Simulation summary

[r2SCAN+rVV10] Ba2Pd [P63mc, No. 186]: states at the Fermi level = 0.43 per eV per atom
[r²SCAN] Ca8LaPt6 [R-3, No. 148]: states at the Fermi level = 0.35 per eV per atom
[r²SCAN] Ge2PtSr2 [C2/m, No. 12]: states at the Fermi level = 0.45 per eV per atom
[r²SCAN] K2UTe3O12 [R-3m]: states at the Fermi level = 0.091 per eV per atom
[r²SCAN] CaIn5Mn [P4/mmm, No. 123]: states at the Fermi level = 0.41 per eV per atom
[r²SCAN] Ba2Au3Zn4Ga [P-4m2]: states at the Fermi level = 0.47 per eV per atom
[r²SCAN] CaMg9Y2 [R-3m, No. 166]: states at the Fermi level = 0.72 per eV per atom
[r²SCAN] AuRuY2 [Fm-3m, No. 225]: states at the Fermi level = 0.53 per eV per atom
[r²SCAN] AlAu6Hf [C2/m, No. 12]: states at the Fermi level = 0.22 per eV per atom
[r²SCAN] Co7Mn2Y3 [R-3m, No. 166]: states at the Fermi level = 0.60 per eV per atom
[r²SCAN] V2RuC [R-3m]: states at the Fermi level = 0.69 per eV per atom
[r²SCAN] Fe3In2S2 [R-3m, No. 166]: states at the Fermi level = 0.54 per eV per atom
[r²SCAN] Al5Pt3Si [C2/c, No. 15]: states at the Fermi level = 0.36 per eV per atom
[r²SCAN] HfSb [P213, No. 198]: states at the Fermi level = 0.40 per eV per atom
[r²SCAN] CoNbPt6 [C2/m, No. 12]: states at the Fermi level = 0.63 per eV per atom
[r²SCAN] Pd8Pt2Sn [C2/m]: states at the Fermi level = 1.12 per eV per atom